Q: What does HSEsol give for the (10-10) dihafnium silicide surface in P-62m (6.3 Å thick film) (remark: doubtful: it includes the strain energy of another functional's geometry)?
A: The surface energy is 2.5 J m-2.

Task: estimate the r²SCAN result for the (001) surface of ZnWO4 in P21/c (7.7 Å film).
Answer: surface energy 1.0 J m-2

Q: What does HSE give for the (100) surface of YMnFeGe2 in I-4m2 (5.8 Å film) (remark: doubtful: it includes the strain energy of another functional's geometry)?
A: The surface energy is 1.7 J m-2.

Task: estimate the WC result for the (11-20) surface plane of BaIr intermetallic in P63/mmc (5.3 Å thick film) (remark: doubtful: it includes the strain energy of another functional's geometry).
Answer: surface energy 0.6 J m-2